{"formula": "T-phase (P4mm) BaTiO3 (001) layer between two grounded V (001) contacts", "case": "16 cation planes thick, ending in TiO2 below and BaO above, bcc V strained to fit the film, abrupt single-domain model, polarized away from the top interface, reached by spontaneous reversal from the opposite polarity, at the interface that the polarization points toward", "xc": "r2SCAN+rVV10", "remark": "not checked against measurements; the electrode is strained by up to 5.9%", "distance from the film's outermost cations to the electrode's first plane [Å]": 1.92, "buckling of the electrode's first plane [Å]": 0.00, "Bader charge of the nearer half of the electrode [e/nm²]": 3.75, "mean Bader charge of the film's outermost O [e]": -1.30, "greatest height of the film's O beyond its outermost cations [Å]": -0.01}
{"formula": "(0001)-oriented wurtzite-type Al0.75Sc0.25N between B-terminated TiB2(0001) electrodes at zero bias", "case": "8 cation planes thick, ordered alloy with zigzag chains of the rarer cation, AlB2-type TiB2 strained to fit the film, abrupt single-domain model, at the interface that the polarization points toward", "xc": "r2SCAN+rVV10", "remark": "not checked against measurements; the electrode is strained by up to 6.8%", "distance from the film's outermost cations to the electrode's first plane [Å]": 2.30, "buckling of the electrode's first plane [Å]": 0.11, "Bader charge of the nearer half of the electrode [e/nm²]": -5.44, "mean Bader charge of the film's outermost N [e]": -2.25, "greatest height of the film's N beyond its outermost cations [Å]": -0.53}
{"formula": "short-circuited Mo(110)/ZrO2(001)/Mo(110) capacitor with a polar Pca2_1 film", "case": "6 cation planes thick, bcc Mo strained to fit the film, abrupt single-domain model, polarization counted from cubic fluorite, at the interface that the polarization points away from", "xc": "r2SCAN+rVV10", "remark": "not checked against measurements", "distance from the film's outermost cations to the electrode's first plane [Å]": 2.79, "buckling of the electrode's first plane [Å]": 0.27, "Bader charge of the nearer half of the electrode [e/nm²]": 3.05, "mean Bader charge of the film's outermost O [e]": -1.25, "greatest height of the film's O beyond its outermost cations [Å]": 1.50}
{"formula": "a shorted capacitor of wurtzite GaN (0001) between Mo(110) electrodes", "case": "8 cation planes thick, bcc Mo strained to fit the film, abrupt single-domain model, at the interface that the polarization points toward", "xc": "r2SCAN+rVV10", "remark": "not checked against measurements; the film reconstructed here", "distance from the film's outermost cations to the electrode's first plane [Å]": 2.47, "buckling of the electrode's first plane [Å]": 0.16, "Bader charge of the nearer half of the electrode [e/nm²]": 0.41, "mean Bader charge of the film's outermost N [e]": -1.56, "greatest height of the film's N beyond its outermost cations [Å]": -0.69}
{"formula": "wurtzite Al0.67Sc0.33N(0001) capacitor with short-circuited Al(111) electrodes", "case": "8 cation planes thick, ordered alloy with zigzag chains of the rarer cation, fcc Al strained to fit the film, abrupt single-domain model, with 1/3 N removed for each outermost cation at its top interface, polarized toward the top interface, at the interface that the polarization points away from", "xc": "r2SCAN+rVV10", "remark": "not checked against measurements; an electrode reconstructed", "distance from the film's outermost cations to the electrode's first plane [Å]": 2.58, "buckling of the electrode's first plane [Å]": 0.89, "Bader charge of the nearer half of the electrode [e/nm²]": 5.57, "mean Bader charge of the film's outermost N [e]": -2.29, "greatest height of the film's N beyond its outermost cations [Å]": 0.56}
{"formula": "shorted TiC/BaTiO3/TiC ferroelectric capacitor (tetragonal P4mm film, all layers (001)-oriented)", "case": "17 cation planes thick, ending in BaO, rock-salt TiC strained to fit the film, abrupt single-domain model, at the interface that the polarization points toward", "xc": "r2SCAN+rVV10", "remark": "not checked against measurements; the electrode is strained by up to 8.2%", "distance from the film's outermost cations to the electrode's first plane [Å]": 2.91, "buckling of the electrode's first plane [Å]": 0.32, "Bader charge of the nearer half of the electrode [e/nm²]": -1.51, "mean Bader charge of the film's outermost O [e]": -1.24, "greatest height of the film's O beyond its outermost cations [Å]": -0.13}
{"formula": "short-circuited TiN(111)/HfO2(001)/TiN(111) capacitor with a polar Pca2_1 film and Ti-terminated electrodes", "case": "8 cation planes thick, rock-salt TiN strained to fit the film, abrupt single-domain model, polarization counted from cubic fluorite, at the interface that the polarization points away from", "xc": "r2SCAN+rVV10", "remark": "not checked against measurements", "distance from the film's outermost cations to the electrode's first plane [Å]": 2.77, "buckling of the electrode's first plane [Å]": 0.16, "Bader charge of the nearer half of the electrode [e/nm²]": 6.33, "mean Bader charge of the film's outermost O [e]": -1.40, "greatest height of the film's O beyond its outermost cations [Å]": 1.67}
{"formula": "short-circuited Mo(110)/Hf0.5Zr0.5O2(001)/Mo(110) capacitor with a polar Pca2_1 film", "case": "8 cation planes thick, ordered alloy, at -2% biaxial strain, bcc Mo strained to fit the film, abrupt single-domain model, polarization counted from cubic fluorite, at the interface that the polarization points toward", "xc": "r2SCAN+rVV10", "remark": "not checked against measurements", "distance from the film's outermost cations to the electrode's first plane [Å]": 2.59, "buckling of the electrode's first plane [Å]": 0.36, "Bader charge of the nearer half of the electrode [e/nm²]": -0.23, "mean Bader charge of the film's outermost O [e]": -1.26, "greatest height of the film's O beyond its outermost cations [Å]": 0.90}
{"formula": "short-circuited W(110)/Hf0.5Zr0.5O2(001)/W(110) capacitor with a polar Pca2_1 film", "case": "8 cation planes thick, ordered alloy, bcc W strained to fit the film, abrupt single-domain model, polarization counted from cubic fluorite, with 1/2 O removed and 1/2 F added for each outermost cation at its top interface, polarized away from the top interface, at the interface that the polarization points toward", "xc": "r2SCAN+rVV10", "remark": "not checked against measurements", "distance from the film's outermost cations to the electrode's first plane [Å]": 2.54, "buckling of the electrode's first plane [Å]": 0.35, "Bader charge of the nearer half of the electrode [e/nm²]": -0.13, "mean Bader charge of the film's outermost O [e]": -1.26, "greatest height of the film's O beyond its outermost cations [Å]": 0.89}
{"formula": "short-circuited CoSi2(111)/AlN(0001)/CoSi2(111) capacitor with a wurtzite film and Si-terminated electrodes", "case": "8 cation planes thick, fluorite-type CoSi2 strained to fit the film, abrupt single-domain model, at the interface that the polarization points away from", "xc": "r2SCAN+rVV10", "remark": "not checked against measurements; an electrode reconstructed", "distance from the film's outermost cations to the electrode's first plane [Å]": 2.36, "buckling of the electrode's first plane [Å]": 0.11, "Bader charge of the nearer half of the electrode [e/nm²]": 6.07, "mean Bader charge of the film's outermost N [e]": -2.36, "greatest height of the film's N beyond its outermost cations [Å]": 0.61}
{"formula": "a shorted capacitor of wurtzite GaN (0001) between Al(111) electrodes", "case": "8 cation planes thick, fcc Al strained to fit the film, single domain, at the interface that the polarization points toward", "xc": "r2SCAN+rVV10", "remark": "not checked against measurements; an electrode reconstructed; an interface reacted", "distance from the film's outermost cations to the electrode's first plane [Å]": 2.53, "buckling of the electrode's first plane [Å]": 0.04, "Bader charge of the nearer half of the electrode [e/nm²]": 1.62, "mean Bader charge of the film's outermost N [e]": -1.58, "greatest height of the film's N beyond its outermost cations [Å]": -0.65}
{"formula": "a shorted capacitor of tetragonal (P4mm) BaTiO3 (001) between Pt(001) electrodes", "case": "9 cation planes thick, ending in BaO, fcc Pt strained to fit the film, abrupt single-domain model, at the interface that the polarization points away from", "xc": "r2SCAN+rVV10", "remark": "not checked against measurements", "distance from the film's outermost cations to the electrode's first plane [Å]": 2.68, "buckling of the electrode's first plane [Å]": 0.44, "Bader charge of the nearer half of the electrode [e/nm²]": 0.03, "mean Bader charge of the film's outermost O [e]": -1.17, "greatest height of the film's O beyond its outermost cations [Å]": 0.38}